First-principles data

At the PBE level, Co2O8TiW (space group Amm2, #38) (on the lattice of Co2ZrWO8) shows a largest single-site spin moment (m_max) of 2.661 μ_B.